First-principles data

Calculations on RhMg2Ce (Cmcm) with r²SCAN (remark: the magnetic order is undecided) yield a magnetic moment of 0.02 μB/atom.
With r2SCAN+rVV10, we obtain for Pd5InSe2 (I4/mmm) a bulk modulus of 60 GPa.
Calculations on the (0001) surface of C (R-3m) with r2SCAN+D4 yield a surface energy γ of 0.15 J/m². Experiment gives C (graphite, P63/mmc) a surface energy of 0.11 J/m² ((0001) face, basal plane, approximate).
With r2SCAN+rVV10, we obtain for ZrPb2S4 (Pbam) a shear modulus G of 22 GPa and a modulus of elasticity in tension of 56 GPa.
With r2SCAN+rVV10, we obtain for the (100) surface of Pt2BaP3 (P21/c) a surface energy γ of 1.20 J/m².
With r²SCAN, we obtain for Cu3CsS2 (P-3m1) a shear modulus G of 9 GPa and a modulus of elasticity in tension of 24 GPa.
Calculations on the (100) surface of Zr3YN4 (Pm-3m) with r²SCAN yield a surface energy γ of 1.37 J/m².
With r²SCAN, we obtain for the (111) surface of ZnSc2O4 (Fd-3m) a surface energy γ of 1.56 J/m².
With r²SCAN, we obtain for InPdLa (P-62m) a lowest antisite pair formation energy of 1.16 eV.
Calculations on Ta2Ba2O7 (Cmcm) with the study of doping limits (r2SCAN, against HSE06's band edges) yield an E_CBM − E_pin for n-type doping of 0.14 eV and an E_pin(p-type) − E_VBM of 2.07 eV.
Calculations on the (100) surface of CuNa2P (Cmcm) with the study of adsorption in HSE06 (starting from r2SCAN's structures) (remark: at this coverage) yield a hydrogen adsorption energy calculated with the HSE06 hybrid functional of 0.91 eV.
With r²SCAN, we obtain for the (001) surface of LiAl12 (I4/mmm) a surface energy γ of 0.79 J/m².
Calculations on hexagonal InGdO3 (face: (1 1 10)) with r2SCAN, with faces that a learned potential relaxed and DFT didn't yield a 5 nm particle formation energy from slabs optimized with a machine learning potential rather than DFT of -2.631 eV/atom.
Calculations on CsBC2F8 (P21/m) with r²SCAN yield a ρ of 2.95 g/cm³, an energy relative to the most stable decomposition products of 310 meV atom⁻¹ and a cohesive energy of 4.58 eV/atom.
With a fit to the RPA's screening (on r2SCAN's bands), we obtain for ZnCd3S4 (I-42m) a screening wavenumber of 1.24 Å⁻¹.
With r²SCAN, we obtain for the (001) surface of La3O3Se (C2/m) (remark: may be polar) a surface energy γ of 0.59 J/m².